## the gas-phase dissociative ionization e⁻ + PHBr2 → PHBr⁺ + Br + 2 e⁻
ωB97M-V//ωB97X-D3(BJ) results
remark: not checked against measurements
thermochemical onset at 0 K: 11.48 eV

## gas-phase dissociative ionization e⁻ + TaEtCl4 → TaEtCl3⁺ (rearranged) + Cl + 2 e⁻
B2GP-PLYP-D3(BJ)//ωB97X-D3(BJ) results
remark: not checked against measurements
thermochemical onset at 0 K: 10.53 eV

## gas-phase ion-pair formation e⁻ + GaMe2(NH2) → GaMe2⁺ + NH2⁻ + e⁻
ωB97M-V//ωB97X-D3(BJ) results
remark: not checked against measurements
thermochemical onset at 0 K: 9.19 eV

## gas-phase dissociative ionization e⁻ + ScCl3(OMe2) → ScCl2(OMe2) + Cl⁺ + 2 e⁻
ωB97M-V//ωB97X-D3(BJ) results
remark: not checked against measurements
thermochemical onset at 0 K: 18.14 eV

## the gas-phase dissociative electron attachment e⁻ + SnS → Sn + S⁻
B2GP-PLYP-D3(BJ)//ωB97X-D3(BJ) results
remark: not checked against measurements; an atom's spin-orbit lowering may be too small
thermochemical onset at 0 K: 2.87 eV

## gas-phase dissociative ionization e⁻ + GeMe3(OAc) → GeMe2(OAc)⁺ + CH3 + 2 e⁻
B2GP-PLYP-D3(BJ)//ωB97X-D3(BJ) results
remark: not checked against measurements
thermochemical onset at 0 K: 9.11 eV

## gas-phase reaction e + InHCl2 → InHCl + Cl⁺ + 2e
r²SCAN-D4//ωB97X-D3(BJ) results
remark: not checked against measurements
thermochemical onset at 0 K: 16.89 eV

## gas-phase reaction e + CuHCl → CuCl + H⁺ + 2e
r²SCAN-D4//ωB97X-D3(BJ) results
remark: not checked against measurements
thermochemical onset at 0 K: 15.31 eV

## InH3⁻ + CO⁺ ion-pair channel of gas-phase InH3(CO) under electron impact
PBE0-D3(BJ)//ωB97X-D3(BJ) results
remark: not checked against measurements
thermochemical onset at 0 K: 13.65 eV

## the gas-phase dissociative electron attachment e⁻ + tmeda → CH3NCH2CH2N(CH3)2⁻ + CH3, parent molecule: tetramethylethylenediamine
ωB97M-V//ωB97X-D3(BJ) results
remark: not checked against measurements
thermochemical onset at 0 K: 2.54 eV

## gas-phase dissociative ionization e⁻ + AlMe2(SH) → AlMe2 + SH⁺ + 2 e⁻
ωB97M-V//ωB97X-D3(BJ) results
remark: not checked against measurements
thermochemical onset at 0 K: 14.67 eV

## the gas-phase dissociative electron attachment e⁻ + CF3OCF=CF2 → CF2OCFCF2⁻ + F, parent molecule: perfluoro(methyl vinyl ether)
ωB97M-V//ωB97X-D3(BJ) results
remark: not checked against measurements
thermochemical onset at 0 K: 3.25 eV

## gas-phase dissociative electron attachment e⁻ + Nb(NtBu)(OH) → Nb(NtBu) + OH⁻
B2GP-PLYP-D3(BJ)//ωB97X-D3(BJ) results
remark: not checked against measurements; a ground state's spin is unsure
thermochemical onset at 0 K: 3.15 eV

## dissociative ionization of gas-phase GeH2(CF3) by electron impact to give GeH(CF3)⁺ + H + 2e⁻
CCSD(T)//ωB97X-D3(BJ) results
remark: not checked against measurements
thermochemical onset at 0 K: 11.88 eV

## H⁺ + CF3CCHF + 2e⁻ channel in electron ionization of gaseous CF3CH=CHF, parent molecule: (E)-1,3,3,3-tetrafluoropropene
B2GP-PLYP-D3(BJ)//ωB97X-D3(BJ) results
remark: this method's mean absolute error is over its lab check's limit
thermochemical onset at 0 K: 18.52 eV

## dissociative attachment process e + CuClBr → Br⁻ + CuCl in the gas phase
B2GP-PLYP-D3(BJ)//ωB97X-D3(BJ) results
remark: not checked against measurements; the double hybrid and the other functionals disagree
thermochemical onset at 0 K: -1.88 eV

## gas-phase dissociative electron attachment e⁻ + Mn(MeCp)(CO)3 → Mn(CO)3 + MeCp⁻
B2GP-PLYP-D3(BJ)//ωB97X-D3(BJ) results
remark: not checked against measurements; the double hybrid and the other functionals disagree; spin-contaminated
thermochemical onset at 0 K: 4.78 eV

## electron-attachment-induced fragmentation of gaseous Pd(O2CH) into O2CH⁻ and a neutral palladium atom
r²SCAN-D4//ωB97X-D3(BJ) results
remark: not checked against measurements
thermochemical onset at 0 K: -0.07 eV

## the gas-phase dissociative electron attachment e⁻ + InBrI → InI⁻ + Br
r²SCAN-D4//ωB97X-D3(BJ) results
remark: not checked against measurements
thermochemical onset at 0 K: 0.99 eV

## dissociative ionization of gas-phase CrOF2 by electron impact to give CrOF⁺ + F + 2e⁻
r²SCAN-D4//ωB97X-D3(BJ) results
remark: not checked against measurements
thermochemical onset at 0 K: 14.50 eV

## gas-phase dissociative electron attachment e⁻ + AlH(OiPr) → Al(OiPr) + H⁻
ωB97M-V//ωB97X-D3(BJ) results
remark: not checked against measurements
thermochemical onset at 0 K: 0.52 eV

## gas-phase dissociative ionization e⁻ + YCl3(OMe2) → YCl2(OMe2)⁺ + Cl + 2 e⁻
ωB97M-V//ωB97X-D3(BJ) results
remark: not checked against measurements
thermochemical onset at 0 K: 11.06 eV

## the gas-phase dissociative electron attachment e⁻ + GeMe3(OiPr) → GeMe2(OiPr)⁻ + CH3
r²SCAN-D4//ωB97X-D3(BJ) results
remark: not checked against measurements
thermochemical onset at 0 K: 1.62 eV

## the gas-phase dissociative ionization e⁻ + GaClI → GaCl⁺ + I + 2 e⁻
ωB97M-V//ωB97X-D3(BJ) results
remark: not checked against measurements
thermochemical onset at 0 K: 10.68 eV

## gas-phase reaction e + ZrOBr2 → ZrBr2 + O⁺ + 2e
CCSD(T)//ωB97X-D3(BJ) results
remark: not checked against measurements; a large triples correction
thermochemical onset at 0 K: 21.23 eV

## the gas-phase ion-pair formation e⁻ + CCl2I2 → CCl2I⁺ + I⁻ + e⁻
r²SCAN-D4//ωB97X-D3(BJ) results
remark: not checked against measurements
thermochemical onset at 0 K: 6.18 eV

## gas-phase dissociative ionization e⁻ + SnH2(PMe3) → SnH2⁺ (as loosely held pieces) + PMe3 + 2 e⁻
PBE0-D3(BJ)//ωB97X-D3(BJ) results
remark: not checked against measurements
thermochemical onset at 0 K: 9.06 eV

## gas-phase dissociative electron attachment e⁻ + PbMe2 → PbMe⁻ + CH3
r²SCAN-D4//ωB97X-D3(BJ) results
remark: not checked against measurements
thermochemical onset at 0 K: 0.91 eV

## H atom elimination from ZrH2F2 upon gas-phase electron capture to leave the ZrHF2⁻ anion
PBE0-D3(BJ)//ωB97X-D3(BJ) results
remark: not checked against measurements
thermochemical onset at 0 K: 2.21 eV

## gas-phase ion-pair dissociation e⁻ + SeHBr → SeH⁺ + Br⁻ + e⁻
B2GP-PLYP-D3(BJ)//ωB97X-D3(BJ) results
remark: not checked against measurements
thermochemical onset at 0 K: 8.51 eV

## gas-phase dissociative ionization e⁻ + P(OMe)2 → P(OMe)⁺ + OCH3 + 2 e⁻
PBE0-D3(BJ)//ωB97X-D3(BJ) results
remark: not checked against measurements
thermochemical onset at 0 K: 11.46 eV

## dissociative ionization of gas-phase HfHCl by electron impact to give HfCl⁺ + H + 2e⁻
r²SCAN-D4//ωB97X-D3(BJ) results
remark: not checked against measurements
thermochemical onset at 0 K: 9.84 eV